Sr2MnBiO6 in C2/m; AM05 (remark: doubtful: it includes the strain energy of another functional's geometry); formation enthalpy -2.0 eV/atom